With hybrid DFT (HSE06), we obtain for strontium on the barium site (10-fold site) in BaBS$_{3}$ (P1) (sublattice concentration 1/6) a calculated largest gap near E$_{F}$ of 2.738 eV and a calculated gap between the highest occupied and lowest unoccupied levels of 2.738 eV. Calculations on a neutral missing carbon atom (site 3 of 5) in NbWSi$_{3}$C$_{5}$ (P3m1) (40-site supercell, all Δμ = 0 relative to the elemental phases) with r²SCAN+SOC (remark: doubtful: it includes the strain energy of another functional's geometry) yield an E$_{form}$ of 3.58 eV. With DFT (r2SCAN), we obtain for a (010)-oriented film of InPd$_{4}$Sb$_{3}$ (~11 Å thick, indexed on the ordered crystal's axes, outermost Sb replaced by As) a work function Φ of 4.98 eV. With rMGGAC, we obtain for the neutral rhodium self-interstitial in Cs$_{3}$RhF$_{6}$ (R$\bar{3}$) (30-site supercell) a calculated gap between the highest occupied and lowest unoccupied levels of 0.341 eV. With r²SCAN+D3(BJ)-ATM, we obtain for a neutral F vacancy in Li2TiF6 (P-31m) (27-atom cell) a total spin magnetic moment of the cell of 1 μ_B and a largest atomic spin magnetic moment of 0.467 μ_B. With DFT (PBEsol), we obtain for In substituting for Sn (6-fold site) in Sn2GeSi3N8 (R3m) (1 in 4) (remark: doubtful: the moment doesn't fit the electron count, so bands are partly filled on this k-mesh) a total spin magnetic moment of the cell of 0.885 μ_B and a largest atomic spin magnetic moment of 0.108 μ_B. Calculations on neutral aluminum on the lanthanum site in La$_{2}$Pd$_{4}$Al$_{3}$Si (P$\bar{4}$m2) (30-site supercell, all Δμ = 0 relative to the elemental phases) with GAM (remark: doubtful: it includes the strain energy of another functional's geometry) yield an E$_{form}$ of 3.69 eV. Calculations on niobium on the vanadium site in V$_{2}$CdCl$_{6}$ (C2/m) (sublattice concentration 1/6) with rMS-RPBEl (remark: not the ground state; doubtful: it includes the strain energy of another functional's geometry) yield a substitutional energy of 1.66 eV.